compound  symmetry  case  functional  energy difference ΔE with respect to the unstrained lattice [meV per atom]  mean biaxial stress (tension positive) [GPa]
Nb6CN2  P-3m1  -1% biaxial strain in the (0001) plane  PBEsol  4.138  -4.636
Al2NP  P3m1  +0.5% biaxial strain in the (0001) plane  LDA  0.484  1.109